Computed values

* RP-structured Ca$_4$Ti$_3$O$_{10}$, (001) film at 0% biaxial strain, space group P21/c: r²SCAN+rVV10 (remark: not checked against measurements; the Ruddlesden-Popper cell can't hold tilts that may lower it) O character of the VBM 0.96, relative contribution of Ti orbitals to the CB edge 0.95